DFT results

At the rVV10 level, PtSnS2TeSe (space group C2/m) shows a formation energy of -0.40 eV/atom.
At the MS-PBEl level, MoAg intermetallic (space group P21/m) (remark: doubtful: it includes the strain energy of another functional's geometry) shows a formation energy of 0.41 eV/atom.
According to PET-OMat-S (machine-learned potential), EuPtSn2Si (space group I4mm) has a formation energy of -0.62 eV/atom.
According to PBEsol+D3, ZnCd4In2S8 (space group I-4m2) (remark: doubtful: it includes the strain energy of another functional's geometry) has a formation energy of -0.69 eV/atom.
According to PET-MAD-S 1.6+D3(BJ) (machine-learned potential), ZrTiSn2S2Se6 (space group Cm) has a formation energy of -0.98 eV/atom.
According to DFT (LDA), the manganese zinc cobalt nitride MnZn6CoN2 (space group I4/mmm) (remark: doubtful: it includes the strain energy of another functional's geometry) has a formation energy of 0.15 eV/atom.
At the DFT (r2SCAN) level, PtPd6Au intermetallic (space group Fm-3m) shows a formation energy of -0.04 eV/atom.
At the optB88-vdW level, Pb4STe3 (space group C2/m) shows a formation energy of -0.53 eV/atom.
According to mBEEF, In2Al4P3As3 (space group P3m1) has a formation energy of -0.55 eV/atom.
At the hybrid DFT (HSE06) level, NiCu2Sn2 (space group P-6m2) shows a formation energy of -0.15 eV/atom.
At the DFT (LDA) level, the gold copper vanadium selenide AuCu2VSe4 (space group P-42m) (remark: doubtful: it includes the strain energy of another functional's geometry) shows a formation energy of -0.35 eV/atom.
According to DFT (LDA), B3PAsSb (space group Cm) (remark: doubtful: it includes the strain energy of another functional's geometry) has a formation energy of 0.02 eV/atom.